| formula | symmetry | system | functional | result |
|---|---|---|---|---|
| bare Mo(110) | - | reaction C5H5* → C5H4* + H* (ligand's decomposition on a metal; following CpH → C5H5* + H), 1.12 nm² cell | r2SCAN+rVV10 | ΔZPE‡ -0.15 eV; ΔE_ZPE of the reaction -0.10 eV |
| diamond cubic Si | Fd-3m | Ge on Si's site next to N on Si's site, charge 0, C3v symmetry | PBEsol at r2SCAN's lattice | ⟨d(N–Si)⟩ (defect N, 3 neighbors, 64-site cell, 1 k-point) 1.863 Å |